{"formula": "(010) V3Cu surface", "sg": "No. 65", "case": "9.7 Å thick film", "xc": "PBEsol", "surface formation energy [J/m2]": 2.5}